* TlIn5S6 (space group P21/m): r2SCAN+rVV10 electron DOS mass mde 1.0 m_0, effective density of states in the conduction band at 300 K 2.6e+19 per cm³, energy separation between the two lowest conduction bands 0.22 eV, mh* 0.51 m_0, m*_DOS,h 0.60 m_0, Nv at 300 K 1.2e+19 per cm³
* Sr3CdBr6Cl2 (space group No. 12): r2SCAN+rVV10 electron DOS mass mde 0.52 m_0, effective density of states in the conduction band at 300 K 9.3e+18 per cm³, energy separation between the two lowest conduction bands 1.66 eV, mh* 5.6 m_0, m*_DOS,h 6.8 m_0, Nv at 300 K 4.4e+20 per cm³
* C16H24CaN6O10S4 (space group P-1): r2SCAN+rVV10 electron DOS mass mde 12 m_0, effective density of states in the conduction band at 300 K 1.1e+21 per cm³, energy separation between the two lowest conduction bands 0.03 eV, mh* 34 m_0, m*_DOS,h 16 m_0, Nv at 300 K 1.6e+21 per cm³
* KAgPuS3 (space group No. 11): r2SCAN+rVV10 electron DOS mass mde 16 m_0, effective density of states in the conduction band at 300 K 1.5e+21 per cm³, E(next same-spin CB) − E(lowest CB) 0.00 eV, mh* 1.9 m_0, m*_DOS,h 5.5 m_0, Nv at 300 K 3.3e+20 per cm³